Calculated properties

Task: estimate the rev-vdW-DF2//r2SCAN+rVV10 result for the reaction Ru(EtCp)2 → Ru(EtCp)* + EtCp* (Ru(EtCp)2 = bis(ethylcyclopentadienyl)ruthenium) at a full inhibitor layer of (dimethylamino)dimethyl(octyl)silane (bound by SiMe2(nOct)(NMe2) → SiC12H28N* + ½ H2; 1.3 per nm²) on pristine Cu(111) (1.48 nm² supercell) (remark: not checked against measurements; a surface atom is drawn up, over an unknown barrier; from a constrained structure, not a true saddle).
Answer: E$_{TS}$ − E(separated reactants) 3.03 eV and E$_{a}$ from the adsorbed state 3.70 eV